DFT results

| Compound | Space group | Functional | Result |
|---|---|---|---|
| orthorhombic SiP₂ | Pnma | LDA | hole mass (harmonic mean over directions) 0.678 m_e |
| Cd5S4Se | I-4 | GGA-PBEsol | hole mass (harmonic mean over directions) 0.243 m_e |
| Al₅InN₅As | Cm | r²SCAN | hole mass (harmonic mean over directions) 0.494 m_e; energy of mixing from In6N5As and Al6N5As in the P31m structure 47.63 meV/atom |
| Sr5Bi2O2 | P4/mmm | MS0 | hole mass (harmonic mean over directions) 0.203 m_e |